Calculated properties

With SOGGA, we obtain for LuCuCoAs2 [F222] a calculated band gap of 0.00 eV.
With HSE12s, we obtain for intermetallic RhCo₂NiAg₂ [No. 1] a calculated band gap of 0.00 eV.
Calculations on a (100)-oriented surface of nickel gallium phosphide Ni₇GaP₂ [No. 139] (7.2 Å slab) with DFT-HSE06 yield a calculated band gap of 0.00 eV.
With DFT-HSE06, we obtain for a (112̄0)-oriented surface of hafnium platinum oxide HfPt₂O₆ [No. 162] (10.4 Å slab) a calculated band gap of 1.62 eV.
Calculations on the intermetallic Nb₃Ru₄Cu(100) surface [No. 139] (6.6 Å slab) with r2SCAN+rVV10+SOC yield a calculated band gap of 0.00 eV.
With PBEsol+DMFT, we obtain for La2TiZnBi2O2 [P-4m2] a calculated band gap of 0.00 eV.
With DFT-r2SCAN, we obtain for LaSrTeSe [No. 160] a calculated band gap of 0.00 eV.
Calculations on a (001)-oriented surface of titanium vanadium carbide Ti₂VC₂ [No. 12] (22.1 Å slab) with DFT-HSE06 yield a calculated band gap of 0.00 eV.
With HSE12s, we obtain for RhCu2 [P-3m1] a calculated band gap of 0.00 eV.
With DFT-HSE06, we obtain for the intermetallic RhCu(110) surface [No. 141] (11.7 Å slab) a calculated band gap of 0.00 eV.
With DFT (LDA), we obtain for the Li₂HCl(112̄0) surface [No. 166] (15.0 Å slab) a calculated band gap of 3.48 eV.
With HSEsol, we obtain for InCdSbSe [No. 160] a calculated band gap of 0.30 eV.